DFT results

Formula	Symmetry	Case	Theory	Remark	Result
LaRh3B2	P6/mmm	neutral La vacancy, 36-atom cell, from the pure elements	PBE	-	defect formation enthalpy ΔHf 2.57 eV
monoclinic SnGe3TeSe3	Pm	-	HSE06	-	calculated band-gap energy 1.03 eV
rock-salt lead(II) selenide	-	iodine at the selenium position, x_I = 6.25%	LDA	-	a 6.068 angstrom; mean dopant–neighbour distance over the 6 closest atoms 3.202 angstrom; relative change in mean atomic volume 1.872 %
lautite (CuAsS)	Pnma	(010) surface, 3.8 Å film	PBE	-	VBM depth below vacuum 4.90 eV
PtPdSi2	Pmc21	neutral Si-on-Pd antisite, under -2% of biaxial strain in the (001) plane (on the ordered crystal's own axes), 32-atom cell	PBE	-	DOS within ~0.4 eV of EF 0.306 states/eV per atom
monoclinic aluminium niobate	-	-	PBE	-	E_f -2.89 eV atom⁻¹
monoclinic WMoS2Se2	Pm	free-standing 2D crystal, 1L	r²SCAN+D3(BJ)	-	average nearest-neighbor distance 2.446 angstrom; thickness between the outermost atoms 3.361 angstrom; a 3.235 angstrom; length of lattice vector b 5.603 angstrom
orthorhombic InAl2P3	Imm2	-	PBEsol	-	calculated band-gap energy 1.43 eV
rhombohedral graphite (carbon)	-	nitrogen at a substitutional site, x_N = 3.12%	r²SCAN+rVV10	-	a 2.453 angstrom; lattice constant c 9.934 angstrom; mean dopant–neighbour distance over the 3 closest atoms 1.407 angstrom; relative change in mean atomic volume -1.290 %
trigonal Ta3NbS7Se	P3m1	neutral sulfur monovacancy (site 6 of 7), 36-atom cell, μi = μi(pure element)	PBE+D3(BJ)	-	defect formation enthalpy ΔHf 2.99 eV
bismuth(III) sulfide	-	free-standing 2D crystal	HSE06@PBE	-	calculated band-gap energy 2.05 eV
orthorhombic SnGeSe2	Pmc21	-	rev-vdW-DF2	-	E_f -0.36 eV atom⁻¹
tetragonal Pt6GaSn	P4/mmm	-	PBE	-	a 4.004 angstrom; lattice constant c 7.993 angstrom
HfTa2C3	P-3m1	-	PET-OMat-S (machine-learned potential)	-	V/N 11.6 Å^3/atom
geikielite (MgTiO3)	R-3	N substituting for O, 4.17% N	PBEsol	-	net spin magnetisation per cell 0.999 μB; maximum site-projected spin moment 0.500 μB
(110) orthorhombic MnFeNi2 surface	Pmmm	slab thickness = 4.2 Å	PBE	-	magnetic moment per atom 2.08 Bohr magnetons per atom
LiAg3	P63/mmc	(10-11) surface, 10.1 Å film	PET-MAD-S 1.6 (machine-learned potential)	-	specific surface energy 0.89 J/m^2
rhombohedral ScSbSe2Te	R3m	-	r²SCAN+D3(BJ)	-	mh* (harmonic average over directions) 0.491 mₑ
(001) orthorhombic platinum monogermanide surface	-	slab thickness = 9.3 Å	MACE-MPA-0 (machine-learned potential)	-	specific surface energy 0.94 J/m^2
silver subfluoride (Ag2F)	-	-	PBEsol	-	DOS within ~0.2 eV of EF 0.123 states/eV per atom
(110) L21 Co2MnSi surface	-	slab thickness = 5.8 Å	MACE-MPA-0 (machine-learned potential)	-	specific surface energy 1.94 J/m^2
(11-20) O3-NaRhO2 surface	-	slab thickness = 6.2 Å	PBEsol	-	average nearest-neighbor distance 2.077 angstrom; slab thickness between the outermost nuclei 5.000 angstrom; smallest interatomic separation 1.972 angstrom
orthorhombic NaLi2S3	Amm2	-	PBE	doubtful: it includes the strain energy of another functional's geometry	E_f -0.85 eV atom⁻¹
cubic Cu4SO	P-43m	-	GW (G0W0 from PBE)	-	calculated band-gap energy 1.30 eV